First-principles data

[GW (G0W0@r2SCAN)] PbCd5S3Se3 (space group Cm, monoclinic), neutral selenium self-interstitial (Se_i), 36-atom cell: calculated largest gap near EF = 1.810 eV, calculated HOMO-LUMO gap = 1.810 eV
[HSE06+D3] ScTeI (space group Pmmn, orthorhombic), sheet, 1 layer: ⟨dNN⟩ = 2.897 angstrom, distance between the outermost atomic planes = 6.389 angstrom, cell length a = 4.083 angstrom, lattice constant b = 5.804 angstrom
[PET-OMat-S (machine-learned potential)] Ca2CrNbO6 (space group P2_1/c, monoclinic) (remark: not the ground state): modulus of rigidity (Hill average) = 92.97 GPa, VRH Young's modulus = 233.7 GPa, Voigt-Reuss-Hill Poisson ratio ν_VRH = 0.257, polycrystalline longitudinal sound velocity = 7.979 km s⁻¹, aggregate shear-wave velocity VS = 4.566 km s⁻¹, elastic-constant Debye temperature TD = 660.5 K
[DFT-r2SCAN] HfZrTi6N8 (space group Fmmm, orthorhombic): ΔHf = -1.95 eV/atom
[DFT-r2SCAN] Mg3Y3IrPt2 (space group P31m, trigonal), neutral antisite platinum on the magnesium sublattice (Pt_Mg), 27-atom cell: average outward movement of the atoms coordinating the defect site = -0.028 angstrom, maximum host-atom displacement = 0.145 angstrom
[DFT-r2SCAN] Ga3AlN3P (space group Pm, monoclinic), silicon dopant on a nitrogen site (Si_N) (site 1 of 3), 1 in 12: cell length a = 5.578 angstrom, lattice constant b = 3.377 angstrom, unit cell dimension c = 5.793 angstrom, average distance from the dopant site to its 4 nearest neighbors = 2.305 angstrom, relative change in volume per atom = 4.348 %
[DFT-r2SCAN] La3Ti2N6 (space group I4/mmm, tetragonal), (101) surface plane, 3.9 Å film: ⟨dNN⟩ = 2.062 angstrom, film thickness (nucleus to nucleus) = 3.148 angstrom, minimum interatomic distance = 1.853 angstrom
[SG4] Cu4Te2S (space group P2_1/m, monoclinic), neutral copper vacancy (V_Cu) (site 2 of 3), 28-atom cell: electronic density of states near the Fermi level (within about 0.4 eV) = 0.511 states/eV per atom
[DFT-PBEsol] Pt5Cu4 (space group P1), Zn substituting for Cu (site 1 of 4), 1 in 16: substitution energy = -0.74 eV
[DFT-HSE06] Ta2W3C5 (space group Amm2, orthorhombic), neutral carbon vacancy (V_C) (site 3 of 3), 30-atom cell: electronic density of states near the Fermi level (within about 0.4 eV) = 0.349 states/eV per atom
[DFT-PBEsol] tetragonal SrHfO3 (space group I4/mcm), Zr substituting for Sr, 1 in 8: substitution energy = 4.44 eV
[r2SCAN+rVV10] Ta2NbB4 (space group P1, triclinic) (remark: doubtful: it includes the strain energy of another functional's geometry): E_mix (ref. Ta3B4 and Nb3B4, both Immm) = -4.921 meV/atom
[DFT-r2SCAN] NbSnPt2S8 (space group C2/m, monoclinic), neutral sulfur vacancy (V_S) (site 3 of 4), 24-atom cell, from the pure elements (remark: doubtful: it includes the strain energy of another functional's geometry): E_form = 2.16 eV
[r2SCAN+SOC] In2PAs (space group P4/mmm), Sb substituting for As, 1 in 8 (remark: doubtful: it includes the strain energy of another functional's geometry): substitution energy = 0.59 eV
[DFT-HSE06] Ta2RuSi2 (space group C2/m, monoclinic): calculated HOMO-LUMO gap = 0.124 eV
[HISS] Li2TlCl3 (space group Immm), (010) surface, 7.7 Å film: electron affinity (EA) = 2.74 eV